Computed values

compound, space group, case, theory, remark, result
gaseous cyclo[CH(SiH3)CHCHCHCH], -, -, PBE0-D3(BJ), -, permanent electric dipole moment 0.35 D; ε_HOMO -6.51 eV; calculated HOMO–LUMO energy gap 5.84 eV; vibrational energy at 0 K 284.3 kJ mol⁻¹; S⦵ at 298 K 328 J/(mol K)
bare Co(0001) surface, -, "Cl atom (in Cl4Mo; bonded to Mo, and to 3 Co of the surface) of reacted MoCl5 (split into Cl4Mo (on Co) and Cl (on Co)), coverage 1.19 per nm²", PBEsol ΔSCF on r2SCAN+rVV10 geometries, not checked against measurements; other products may be lower, Cl 2p3/2 binding energy shift relative to Cl bonded to H in gas-phase HCl (work function of the adsorbate-free surface added) -3.25 eV
SiCl3N(C(CH3)(NCH(CH3)2))(CH(CH3)2)* → iPr-amd* + SiCl3* on the Ni/Si-terminated NiSi(111) surface, -, "iPr-amd: N,N'-diisopropylacetamidinate", harmonic transition-state theory on r2SCAN+rVV10//rev-vdW-DF2, "the same calculation in rev-vdW-DF2 missed its lab check on barriers; a lower, chelated state may have been missed; only an estimate, as no saddle converged", log10 of the forward rate constant in s⁻¹ at 200 °C 0.6; log10 of the forward rate constant in s⁻¹ at 300 °C 2.8; log10 of the forward rate constant in s⁻¹ at 400 °C 4.3
a-InGaZnO4 (6.9 OH/nm²), -, "reaction HfCl4 → HfCl3* + Cl* at a full inhibitor layer of aniline (bound by aniline + OH* → C6H6N* + H2O; 4.3 per nm²), less one molecule per cell,, 1.16 nm² cell", r2SCAN+rVV10, not checked against measurements; one patch of a glass that a learned potential made; the slab has a lower form, reaction energy from the separated reactants to the adsorbed products -1.14 eV
gas-phase reaction CH3CCH → CH2CCH + H, -, -, ωB97M(2)//PBE0-D3(BJ), -, 298 K enthalpy of reaction 385.9 kJ mol⁻¹
Ge, "Fd-3m, #227", "PKA on the Ge sublattice, bonded to 4 Ge, 144-atom cell at 0 K, kicked along [-1 0.19 0], 47° from pointing at a bonded neighbour, on a line that passes 1.5 Å from the Ge atom 4.5 Å ahead", r2SCAN molecular dynamics, not checked against measurements; from the kinematics of one head-on collision with a free atom, kinematic threshold energy Eth of incident Xe ions for any lasting lattice damage 21.5 eV; electron beam energy threshold for any lasting displacement damage 452 keV
reaction vtms* → Si(CH3)3* + CH2CH* on Cu(111), -, "vtms: vinyltrimethylsilane, SiC5H12", harmonic transition-state theory on rev-vdW-DF2, this method missed its lab check on barriers, "log10 of the forward rate constant in s⁻¹ at 200 °C 2.6; log10 of the forward rate constant in s⁻¹ at 300 °C 4.2; log10 of the forward rate constant in s⁻¹ at 400 °C 5.4; log10(k_rev/s⁻¹) at 300 °C, per site at unit coverages 7.7; reactive sticking coefficient at 300 °C (log10) -8.2"
cyclic surface species [CH2CH2CH2CH2CH2] on the Si termination of CoSi2(111), -, -, detailed balance with unit sticking on optB88-vdW//rev-vdW-DF2, the same calculation in rev-vdW-DF2 missed its lab check on binding energies, common logarithm of the desorption rate coefficient k_des in s⁻¹ at 200 °C 10.9; common logarithm of the desorption rate coefficient k_des in s⁻¹ at 300 °C 11.7; common logarithm of the desorption rate coefficient k_des in s⁻¹ at 400 °C 12.2
a free-standing (010) film of 6 cation layers cut from monoclinic (P21/c) HfO2, -, with 2 HF taken up on each face per 26 Å² cell, r2SCAN+rVV10, not checked against measurements, mean nearest-neighbor cation–anion distance in cation layer 1 from the surface (two-face average) 2.101 Å; mean nearest-neighbor cation–anion distance in cation layer 2 from the surface (two-face average) 2.126 Å; mean nearest-neighbor cation–anion distance in cation layer 3 from the surface (two-face average) 2.124 Å
monoclinic Ga2O3, -, "pair made of an O-site vacancy and substitutional F on the O site, in the lowest form on its migration path", PBEsol, the pair may not be bound; a rival form or path lies close; not checked against measurements, "lowest principal value of the defect elastic dipole, q = +3, Fermi energy at the valence-band maximum (expansion positive) 3.3 eV; intermediate principal component of the defect elastic dipole in charge state +3, Fermi energy at the valence-band maximum, positive for a defect that expands the host 8.1 eV; P_max(q = +3, EF = E_VBM), largest eigenvalue of the elastic dipole tensor (positive = expansion) 12.9 eV"
"AlMe3 adsorbed on hydroxylated bixbyite In2O3(111), with 3.4 bridging OH per nm²", -, "coverage 0.56 per nm², intact", r2SCAN+rVV10, "at best metastable, as a reacted form is lower in r2SCAN+rVV10", shortest bond from adsorbate Al to surface O 1.84 Å; maximum change in Al–C bond length upon adsorption 0.114 Å
gas-phase dissociative ionization e⁻ + PCl2(NEtMe) → PCl(NEtMe) + Cl⁺ + 2 e⁻, -, -, r2SCAN-D4//ωB97X-D3(BJ), not checked against measurements, thermodynamic threshold energy at 0 K 16.48 eV